Computed values

betaII-Li2MnO4Si, iron-on-manganese substitution, 1 out of 4
functional: AM05
total spin magnetic moment of the cell: 19 μB
largest single-site spin moment (m_max): 3.908 μB

B6Nb2Sc (P-31m), neutral scandium-site vacancy, 54-atom cell, chemical potentials of the pure elements
functional: OFR2
remark: doubtful: it includes the strain energy of another functional's geometry
formation energy E_f: 3.5 eV

As5Sc6Se (C2/m), (010)-oriented surface, 11.5-Å-thick slab
functional: r²SCAN
theoretical energy gap: 0.0 eV

C4NbTi2W (R-3m), neutral tungsten-on-niobium antisite defect, 32-site supercell
functional: PBEsol
DOS within ~0.4 eV of EF: 0.342 states/eV per atom

Bi2Te3-type In2Te3 (R-3m), nanosheet, 3 monolayers
functional: rev-vdW-DF2
workfunction: 5.4 eV

β-CdO4U, (010)-oriented surface, 10.6-Å-thick slab
functional: SOGGA
ionization potential: 6.6 eV

Ca2ScSbO6 (P21/c), Sn substituting for Sb, 1 in 4
functional: SevenNet-l3i5 (machine-learned potential)
energy of substitution: 0.9 eV

MoNTi (I41md), (110)-oriented surface, 4.4-Å-thick slab
functional: LDA
DOS within ~0.2 eV of EF: 0.992 states/eV per atom

Hf3Se10Ta2 (C2/m)
functional: r2SCAN+D3(BJ)
atomic volume: 24 Å^3/atom

V2W5 (C2/m), (001)-oriented surface, 13.7-Å-thick slab
functional: MACE-MPA-0 (machine-learned potential)
surface energy σ: 3.8 J/m2

Ni2Pt, thin (010)-oriented layer, film thickness ~11 Å
functional: PBEsol
workfunction: 5.4 eV

HfIn3Sc2 (P4/mmm), neutral scandium-site vacancy, 24-site supercell
functional: HSE06
DOS within ~0.4 eV of EF: 0.536 states/eV per atom

Ca2PdPt2Sr2 (R3m)
functional: r²SCAN
theoretical density: 6.824 g/cm3
mean distance to the closest neighbouring atom: 3.081 Å
lattice parameter a: 5.058 Å
c: 24.78 Å
average nearest-neighbor distance around Ca (CN = 5): 3.092 Å
average nearest-neighbor distance around Sr (CN = 5): 3.099 Å

Ba4Br5Sb (C2/m), (110)-oriented surface, 14.2-Å-thick slab
functional: HSE12
theoretical direct band gap: 2.306 eV

Ba3Nb2TiO9 (P-3m1)
functional: PBEsol+DMFT
max. long-lived d moment (PM state): 0.199 μB
largest instantaneous d-shell magnetic moment: 1.458 μB
mass enhancement m*/m: 1.247

YIrGa (Pnma), (001) surface, 15.4 Å film
functional: HSE03
DOS within ~0.2 eV of EF: 0.568 states/eV per atom